Calculations on the neutral point defect Vac_Ba in Ba2OsH6 (Fm-3m, no. 225) (relative to the pure elements, supercell of 36 atoms) with GGA-PBEsol yield a defect formation energy of 5.55 eV.

With HSE, we obtain for a neutral Ge vacancy (site 3 of 7) in SiGe (P1) (28-atom cell, Si-rich) (remark: doubtful: it includes the strain energy of another functional's geometry) a defect formation energy of 4.08 eV.

With PET-MAD-S 1.6 (machine-learned potential), we obtain for the neutral point defect Sn_S (site 3 of 3) in Pb4SnS3Se2 (Imm2, no. 44) (relative to the pure elements, supercell of 30 atoms) a defect formation energy of 2.71 eV.

Calculations on the neutral point defect Vac_La in LaPSe (Pnma, no. 62) (relative to the pure elements, supercell of 24 atoms) with MS1 (remark: doubtful: it includes the strain energy of another functional's geometry) yield a defect formation energy of 7.30 eV.

Calculations on the neutral point defect Fe_Ir in MgFeIr2 (P4/mmm, no. 123) (relative to the pure elements, supercell of 32 atoms) with AM05 (remark: doubtful: it includes the strain energy of another functional's geometry) yield a defect formation energy of 0.60 eV.

Calculations on the neutral point defect H_i in Cs2IrPdO6 (P-3m1, no. 164) (relative to the pure elements, supercell of 30 atoms) with r²SCAN (remark: not the ground state) yield a defect formation energy of -0.94 eV.

With HSE, we obtain for the neutral point defect Nb_i in Ag3NbSe2Te2 (Cmm2, no. 35) (relative to the pure elements, supercell of 32 atoms) (remark: doubtful: it includes the strain energy of another functional's geometry) a defect formation energy of 1.03 eV.

With GGA-PBEsol, we obtain for a neutral Ga vacancy (site 3 of 3) in Sc4PdGa3 (Pmm2) (32-atom cell, from the pure elements) a defect formation energy of 2.17 eV.

Calculations on the neutral point defect Si_Sb in VSiSb (P4/nmm, no. 129) (relative to the pure elements, supercell of 24 atoms) with HSE (remark: doubtful: it includes the strain energy of another functional's geometry) yield a defect formation energy of 0.40 eV.

With PET-OMat-S (machine-learned potential), we obtain for a neutral Zn vacancy in TiNi6Zn (P4/mmm) (32-atom cell, from the pure elements) a defect formation energy of 2.43 eV.

With SevenNet-l3i5 (machine-learned potential), we obtain for the neutral point defect Al_Ag (next to 6 Ag, 1 Al and 7 Mg) in Mg5Ag6Al (C2/m, no. 12) (relative to the pure elements, supercell of 24 atoms) a defect formation energy of 0.51 eV.

With LDA, we obtain for a neutral H interstitial in ScInTe2 (R3m) (28-atom cell, from the pure elements) (remark: doubtful: it includes the strain energy of another functional's geometry) a defect formation energy of 0.12 eV.